Computed values

| compound | symmetry | system | method | result | observed |
|---|---|---|---|---|---|
| trigonal CoNi₂H₂ | P3̄m1, trigonal | double counting: fixed, kelvin: 600 | PBEsol+DMFT at 600 K with a fixed double counting, paramagnetic | DMFT gap in the paramagnetic phase 0.0 eV; m*/m_band (DMFT) 1.8; Sommerfeld parameter γ per f.u. in dynamical mean-field theory (DMFT) 34.3 mJ/(mol K²); maximum persistent local magnetic moment along one axis in the paramagnetic state (DMFT) 0.5 μB; largest instantaneous local magnetic moment along one axis from DMFT 1.47 μB | - |
| tetragonal KCo₄O₈ | I4/m, tetragonal | double counting: following, kelvin: 600 | PBEsol+DMFT at 600 K, paramagnetic | DMFT gap in the paramagnetic phase 0.0 eV; m*/m_band (DMFT) 1.8; Sommerfeld parameter γ per f.u. in dynamical mean-field theory (DMFT) 97.5 mJ/(mol K²); maximum persistent local magnetic moment along one axis in the paramagnetic state (DMFT) 0.5 μB; largest instantaneous local magnetic moment along one axis from DMFT 1.46 μB | - |
| FeN | F-43m | double counting: following, kelvin: 600 | PBEsol+DMFT at 600 K, paramagnetic | DMFT gap in the paramagnetic phase 0.8 eV; maximum persistent local magnetic moment along one axis in the paramagnetic state (DMFT) 4.2 μB; largest instantaneous local magnetic moment along one axis from DMFT 4.23 μB | - |
| orthorhombic Y₂FeGe₆ | Amm2, orthorhombic | double counting: fixed, kelvin: 600 | PBEsol+DMFT at 600 K with a fixed double counting, paramagnetic | DMFT gap in the paramagnetic phase 0.0 eV; m*/m_band (DMFT) 1.9; Sommerfeld parameter γ per f.u. in dynamical mean-field theory (DMFT) 34.4 mJ/(mol K²); maximum persistent local magnetic moment along one axis in the paramagnetic state (DMFT) 1.1 μB; largest instantaneous local magnetic moment along one axis from DMFT 1.90 μB | - |
| cubic Y₆Co₆Ni₁₆Zn | Fm3̄m, cubic | double counting: fixed, kelvin: 600 | PBEsol+DMFT at 600 K with a fixed double counting, paramagnetic | DMFT gap in the paramagnetic phase 0.0 eV; m*/m_band (DMFT) 2.0; Sommerfeld parameter γ per f.u. in dynamical mean-field theory (DMFT) 173.1 mJ/(mol K²); maximum persistent local magnetic moment along one axis in the paramagnetic state (DMFT) 0.9 μB; largest instantaneous local magnetic moment along one axis from DMFT 1.60 μB | - |
| CoCu2 | P-3m1 | double counting: fixed, kelvin: 600 | PBEsol+DMFT at 600 K with a fixed double counting, paramagnetic | DMFT gap in the paramagnetic phase 0.0 eV; m*/m_band (DMFT) 2.0; Sommerfeld parameter γ per f.u. in dynamical mean-field theory (DMFT) 16.1 mJ/(mol K²); maximum persistent local magnetic moment along one axis in the paramagnetic state (DMFT) 0.8 μB; largest instantaneous local magnetic moment along one axis from DMFT 1.61 μB | - |
| orthorhombic TaMnP | Pnma, orthorhombic | double counting: fixed, kelvin: 600 | PBEsol+DMFT at 600 K with a fixed double counting, paramagnetic | DMFT gap in the paramagnetic phase 0.0 eV; m*/m_band (DMFT) 2.8; Sommerfeld parameter γ per f.u. in dynamical mean-field theory (DMFT) 35.7 mJ/(mol K²); maximum persistent local magnetic moment along one axis in the paramagnetic state (DMFT) 1.2 μB; largest instantaneous local magnetic moment along one axis from DMFT 2.23 μB | - |
| infinite-layer CaCuO₂ | - | u: 12.0, double counting: fixed, kelvin: 600 | PBEsol+DMFT at 600 K with U = 12 eV and a fixed double counting, paramagnetic | DMFT gap in the paramagnetic phase 0.0 eV; m*/m_band (DMFT) 2.7; Sommerfeld parameter γ per f.u. in dynamical mean-field theory (DMFT) 5.1 mJ/(mol K²); maximum persistent local magnetic moment along one axis in the paramagnetic state (DMFT) 0.3 μB; largest instantaneous local magnetic moment along one axis from DMFT 0.81 μB | CaCuO2 (P4/mmm): band gap = 1.5 eV |
| orthorhombic KMnO₂ | Pmc2₁, orthorhombic | double counting: following, kelvin: 600 | PBEsol+DMFT at 600 K, paramagnetic | DMFT gap in the paramagnetic phase 2.4 eV; maximum persistent local magnetic moment along one axis in the paramagnetic state (DMFT) 3.9 μB; largest instantaneous local magnetic moment along one axis from DMFT 4.00 μB | - |
| hexagonal Rb₃V₂Br₉ | P6₃/mmc, hexagonal | u: 4.8, double counting: following, kelvin: 600 | PBEsol+DMFT at 600 K with U = 4.8 eV, paramagnetic | DMFT gap in the paramagnetic phase 0.4 eV; maximum persistent local magnetic moment along one axis in the paramagnetic state (DMFT) 2.1 μB; largest instantaneous local magnetic moment along one axis from DMFT 2.32 μB | - |
| orthorhombic Mn₂SiO₄ | Imma, orthorhombic | u: 6.5, double counting: following, kelvin: 600 | PBEsol+DMFT at 600 K with U = 6.5 eV, paramagnetic | DMFT gap in the paramagnetic phase 3.6 eV; maximum persistent local magnetic moment along one axis in the paramagnetic state (DMFT) 4.9 μB; largest instantaneous local magnetic moment along one axis from DMFT 4.87 μB | - |
| ThCo2Si2 | I4/mmm | double counting: fixed, kelvin: 600 | PBEsol+DMFT at 600 K with a fixed double counting, paramagnetic | DMFT gap in the paramagnetic phase 0.0 eV; m*/m_band (DMFT) 1.7; Sommerfeld parameter γ per f.u. in dynamical mean-field theory (DMFT) 32.5 mJ/(mol K²); maximum persistent local magnetic moment along one axis in the paramagnetic state (DMFT) 0.4 μB; largest instantaneous local magnetic moment along one axis from DMFT 1.42 μB | - |
| tetragonal ReMn₆Ir₆ | I4/mmm, tetragonal | double counting: fixed, kelvin: 600 | PBEsol+DMFT at 600 K with a fixed double counting, paramagnetic | DMFT gap in the paramagnetic phase 0.0 eV; maximum persistent local magnetic moment along one axis in the paramagnetic state (DMFT) 3.4 μB; largest instantaneous local magnetic moment along one axis from DMFT 3.60 μB | - |
| hexagonal TaFeSi | P6̄2m, hexagonal | double counting: fixed, kelvin: 600 | PBEsol+DMFT at 600 K with a fixed double counting, paramagnetic | DMFT gap in the paramagnetic phase 0.0 eV; m*/m_band (DMFT) 2.5; Sommerfeld parameter γ per f.u. in dynamical mean-field theory (DMFT) 35.4 mJ/(mol K²); maximum persistent local magnetic moment along one axis in the paramagnetic state (DMFT) 1.1 μB; largest instantaneous local magnetic moment along one axis from DMFT 1.95 μB | - |
| orthorhombic La₂YMn₃P₃O₃ | Pmmn, orthorhombic | u: 5.5, double counting: following, kelvin: 600 | PBEsol+DMFT at 600 K with U = 5.5 eV, paramagnetic | DMFT gap in the paramagnetic phase 0.5 eV; maximum persistent local magnetic moment along one axis in the paramagnetic state (DMFT) 4.2 μB; largest instantaneous local magnetic moment along one axis from DMFT 4.33 μB | - |
| A-site-ordered perovskite CaCu₃V₄O₁₂ | - | double counting: fixed, kelvin: 600 | PBEsol+DMFT at 600 K with a fixed double counting, paramagnetic | DMFT gap in the paramagnetic phase 0.0 eV; m*/m_band (DMFT) 1.8; Sommerfeld parameter γ per f.u. in dynamical mean-field theory (DMFT) 34.7 mJ/(mol K²); maximum persistent local magnetic moment along one axis in the paramagnetic state (DMFT) 0.4 μB; largest instantaneous local magnetic moment along one axis from DMFT 1.61 μB | - |